With SevenNet-l3i5 (machine-learned potential), we obtain for V substituting for W (next to 6 S) in WMoS2Se2 (P-6m2) (1 in 6) (remark: doubtful: it includes the strain energy of another functional's geometry) a substitution energy of -0.2 eV.
Calculations on Br substituting for Te in stannite Cu2HgSiTe4 (I-42m) (1 in 16) with PBEsol (remark: doubtful) yield a substitution energy of 0.4 eV.
Calculations on Ge-site Bi (Bi_Ge) (site 2 of 7) in Ge7SSe3Te3 (Cm) (1 in 28) with HSE06 yield a substitution energy of 0.7 eV.
Calculations on O-site N (N_O) (6-fold site) in Cs2CaCd2O4 (C2/m) (1 in 12) with BEEF-vdW (remark: doubtful: it includes the strain energy of another functional's geometry) yield a substitution energy of 4.8 eV.
With HSE06, we obtain for Zr-site Sb (Sb_Zr) in reidite (ZrSiO4) (1 in 4) (remark: doubtful: it includes the strain energy of another functional's geometry) a substitution energy of 8.8 eV.
With optB88-vdW, we obtain for Mg substituting for Ca in SrCaNb2O6 (I-42m) (1 in 4) (remark: doubtful: it includes the strain energy of another functional's geometry) a substitution energy of 2.4 eV.
With rVV10, we obtain for Te-site I (I_Te) in HfTiSe3Te (P3m1) (1 in 4) a substitution energy of -0.5 eV.
With PBEsol, we obtain for Pt-site Au (Au_Pt) (11-fold site) in Pt2Ge (P31m) (1 in 18) a substitution energy of 0.4 eV.
Calculations on Zn-site Al (Al_Zn) in NbPd5Zn (P4/mmm) (1 in 4) with PBEsol yield a substitution energy of -1.3 eV.
Calculations on Te-site Cl (Cl_Te) in Cu2AlTeSe2 (Cm) (1 in 6) with PBEsol yield a substitution energy of -0.9 eV.
Calculations on Zn-site In (In_Zn) (next to 6 Cu, 2 Pd and 4 Zn) in PdCu5Zn6 (C2/m) (1 in 18) with SevenNet-0 (machine-learned potential) (remark: doubtful: it relaxed to a cell whose proportions differ from the given one's by over 8%) yield a substitution energy of 0.3 eV.
With PBEsol, we obtain for Ca-site Li (Li_Ca) in Ba7Ca (Fm-3m) (1 in 4) a substitution energy of 0.4 eV.
With PET-OMat-S (machine-learned potential), we obtain for U-site La (La_U) in UReB3 (P63/mmc) (1 in 6) a substitution energy of 1.7 eV.
With PBEsol, we obtain for Pd-site Ni (Ni_Pd) (site 2 of 3) in Pd3Au2Cu3 (Pmmm) (1 in 12) a substitution energy of 0.5 eV.
With MS-PBEl, we obtain for Sn substituting for Al in Ag7Al (Fm-3m) (1 in 4) (remark: doubtful: it includes the strain energy of another functional's geometry) a substitution energy of 0.2 eV.
With PBEsol, we obtain for vanadium-site Ti (Ti_V) (next to 1 Al, 7 Cr and 6 V) in V6Cr5Al (C2/m) (1 in 12) a substitution energy of 0.3 eV.
Calculations on W substituting for Ta in TaNbMo2C2 (P3m1) (1 in 4) with PBEsol yield a substitution energy of 1.0 eV.
With SevenNet-l3i5 (machine-learned potential), we obtain for Mg-site Li (Li_Mg) (4-fold site) in Mg9Si5 (P63/m) (1 in 18) a substitution energy of -0.4 eV.
Calculations on Ge-site Al (Al_Ge) (4-fold site) in Sr2AgGa4Ge3 (C222) (1 in 9) with r2SCAN yield a substitution energy of -0.3 eV.
With r2SCAN+D3(BJ), we obtain for Mg-site Ag (Ag_Mg) in geikielite (MgTiO3) (R-3) (1 in 8) a substitution energy of 7.0 eV.
Calculations on Co substituting for Pt (site 1 of 2) in YRh2Pt (C2/m) (1 in 9) with HSE06 yield a substitution energy of 1.3 eV.
With HSE06, we obtain for Ni-site Co (Co_Ni) in SrCuNiP2 (I-4m2) (1 in 5) a substitution energy of 1.1 eV.
Calculations on Te-site Bi (Bi_Te) in Hg4S2SeTe (I-42m) (1 in 4) with PBEsol yield a substitution energy of 1.1 eV.
With MS-B86bl, we obtain for Hf-site La (La_Hf) (site 1 of 2) in Hf3SnS8 (P2/m) (1 in 6) (remark: doubtful: it includes the strain energy of another functional's geometry) a substitution energy of 1.2 eV.
Calculations on Sb substituting for Sn (next to 4 Hf, 4 Nb and 1 Zr) in HfZrNb2Sn2 (I4mm) (1 in 10) with OFR2 (remark: doubtful: it includes the strain energy of another functional's geometry) yield a substitution energy of -0.5 eV.
With HSE06, we obtain for Br substituting for Te (site 2 of 2) in Sn6S2SeTe3 (C2/m) (1 in 9) (remark: doubtful: it includes the strain energy of another functional's geometry) a substitution energy of -0.2 eV.
With r2SCAN, we obtain for Ni-site Ge (Ge_Ni) in Ba3NiO4 (R-3c) (1 in 4) a substitution energy of -1.3 eV.
Calculations on Sn-site C (C_Sn) in SnGe2Si5 (Amm2) (1 in 4) with r2SCAN+SOC (remark: doubtful: it includes the strain energy of another functional's geometry) yield a substitution energy of 0.8 eV.
Calculations on Ga-site In (In_Ga) in Ga2Te5 (I4/m) (1 in 8) with r2SCAN yield a substitution energy of 0.0 eV.
With rev-vdW-DF2, we obtain for Ta-site Nb (Nb_Ta) in D022 TaAl3 (1 in 9) (remark: doubtful: it includes the strain energy of another functional's geometry) a substitution energy of -0.5 eV.
Calculations on O-site F (F_O) (4-fold site) in güggenite (MgCu2O3) (1 in 24) with r2SCAN-L (remark: doubtful: it includes the strain energy of another functional's geometry) yield a substitution energy of -0.7 eV.
Calculations on Al substituting for Si in Cu2SiSSe2 (Cmc21) (1 in 6) with r2SCAN yield a substitution energy of -1.4 eV.